| compound | space group | case | functional | share of the lattice thermal conductivity that is tunnelling between modes at 300 K by the Boltzmann equation in r2SCAN, with one element's mass changed [%] | share of the heat-carrying phonons' scattering that is by four-phonon collisions at 300 K by the Boltzmann equation in r2SCAN, with one element's mass changed [%] | free path beyond which half of the heat is carried at 300 K by the Boltzmann equation in r2SCAN, with one element's mass changed [nm] | lattice thermal conductivity along a at 300 K by the Boltzmann equation in r2SCAN, with one element's mass changed [W/(m K)] | lattice thermal conductivity along b at 300 K by the Boltzmann equation in r2SCAN, with one element's mass changed [W/(m K)] | lattice thermal conductivity along c at 300 K by the Boltzmann equation in r2SCAN, with one element's mass changed [W/(m K)] |
|---|---|---|---|---|---|---|---|---|---|
| Cd2ScSbO6 | P21/c | temperature: 300, mass of: Cd, mass: 40.1 | Boltzmann equation in r²SCAN, with Cd's mass set to 40.1 | 12.99 | 14.2 | 36.9 | 5.05 | 4.26 | 5.24 |
| orthorhombic perovskite HoGaO3 | - | temperature: 300, mass of: Ho, mass: 40.1 | Boltzmann equation in r²SCAN, with Ho's mass set to 40.1 | 9.48 | 6.1 | 32.1 | 7.52 | 8.25 | 8.11 |
| Ba3CdTa2O9 | P-3m1 | temperature: 300, mass of: Cd, mass: 24.3 | Boltzmann equation in r²SCAN, with Cd's mass set to 24.3 | 24.00 | 20.0 | 2.8 | 2.56 | 2.56 | 1.62 |
| Ga2SiO5 | P-1 | temperature: 300, grain: 20, mass of: Si, mass: 72.6 | Boltzmann equation in r²SCAN, with Si's mass set to 72.6 | 7.57 | 4.3 | 79.4 | 8.84 | 7.92 | 8.82 |
| As4 Be1 Mg1 Si2 | I-4, No. 82 | temperature: 300, grain: 20, mass of: As, mass: 31.0 | Boltzmann equation in r²SCAN, with As's mass set to 31 | 0.34 | 6.9 | 195.4 | 29.45 | 29.45 | 30.28 |
| CaIn2O4 | Pnma | temperature: 300, mass of: Ca, mass: 87.6 | Boltzmann equation in r²SCAN, with Ca's mass set to 87.6 | 14.48 | 19.8 | 11.4 | 2.35 | 5.58 | 2.31 |
| Al2Si2O7 | P21/c | temperature: 300, mass of: Al, mass: 114.8 | Boltzmann equation in r²SCAN, with Al's mass set to 114.8 | 1.82 | 4.9 | 135.3 | 15.14 | 14.50 | 14.17 |
| Al2 O11 Sn4 | P-1, No. 2 | temperature: 300, mass of: Sn, mass: 28.1 | Boltzmann equation in r²SCAN+rVV10, with Sn's mass set to 28.1 | 3.00 | 5.0 | 66.2 | 19.92 | 23.59 | 18.33 |